1. Nb2VFe (space group P4/mmm): PBEsol lattice parameter a 4.328 Å, c 3.067 Å, ρ 8.456 g/cm³, mean nearest-neighbour distance 2.652 Å, avg. distance from Nb to its 8 NNs 2.652 Å, avg. distance from V to its 8 NNs 2.652 Å
2. Mg4Sc5Au (space group P4/mmm), silver at the magnesium position (8-fold site), site fraction 1/16: r2SCAN lattice parameter a 3.535 Å, c 17.66 Å, mean dopant-site bond length (CN = 8) 3.022 Å, relative change in volume per atom -0.842 %